DFT results

Calculations on Si<sub>i</sub> in silicon (charge +1, spin 1/2, about C3v symmetry, nucleus: Si with 5 Si at 2.35 to 2.47 Å, 2.41 Å from the atom with the most spin, mean of 3 alike) with hybrid DFT (HSE06) (remark: this charge is never the stable one; the isotropic part lacks core polarization) yield an A<sub>iso</sub>(²⁹Si) of -42.1 MHz and an anisotropic ²⁹Si hyperfine constant b (A∥ = a + 2b) of -3.26 MHz.